With r2SCAN+rVV10, we obtain for a substrate-free HfO2 film with a thickness of 8 cation layers, cut parallel to the (011) plane of the polar Pca21 crystal (polar axis c, with 3 × (O added as a peroxide) on each face per 37 Å² cell) (remark: not checked against measurements) a Δd_1,2/d_bulk (cation layers counted from the positive-polarization face) of -8.3 %, a Δd_2,3/d_bulk (cation layers counted from the positive-polarization face) of 5.3 %, a Δd_3,4/d_bulk (cation layers counted from the positive-polarization face) of -0.8 %, a Δd_4,5/d_bulk (cation layers counted from the positive-polarization face) of 2.1 %, a Δd_5,6/d_bulk (cation layers counted from the positive-polarization face) of -0.9 % and a Δd_6,7/d_bulk (cation layers counted from the positive-polarization face) of 8.7 %.